Simulation summary

Compound; Case; Theory; Remark; Thermodynamic charge-state transition energy (-2/-3) from the top of the germanium valence band [eV]
V_Ge near the GeO₂/Ge(001) interface; 0.9 Å into the Ge from interface 1, at a site bonded to 2 Ge + 2 O; HISS; "one site in one model; one charge is only metastable; includes a wider rearrangement of the stack; not converged with the cell's size; the same calculation in HSE06 missed its lab check"; 1.19